First-principles data

NaLaS2 (R-3m, No. 166) by SevenNet-0+D3(BJ) (machine-learned potential) -> ΔE relative to I41/amd 0.06 meV atom⁻¹
hexagonal close-packed Rb by SevenNet-l3i5 (machine-learned potential) -> ΔE relative to I41/amd 0.000 meV atom⁻¹
P-AuBr by optB88-vdW (remark: doubtful: it includes the strain energy of another functional's geometry) -> ΔE relative to I41/amd -18.26 meV atom⁻¹
CoFe (Pm-3m, No. 221) by DFT (PBE) (remark: doubtful: it includes the strain energy of another functional's geometry) -> ΔE relative to I41/amd -120.3 meV atom⁻¹
H2O (C2221, No. 20) by LAK (remark: doubtful: it includes the strain energy of another functional's geometry) -> ΔE relative to I41/amd 68.58 meV atom⁻¹
ThPb (Pm-3m, No. 221) by r²SCAN+SOC (remark: doubtful: it includes the strain energy of another functional's geometry) -> ΔE relative to I41/amd 42.47 meV atom⁻¹
Cu2CdO4 (R3m, No. 160) by SevenNet-0 (machine-learned potential) -> ΔE relative to I41/amd 108.7 meV atom⁻¹
MgLu2S4 (I-42d, No. 122) by DFT (PBEsol) -> ΔE relative to I41/amd 58.06 meV atom⁻¹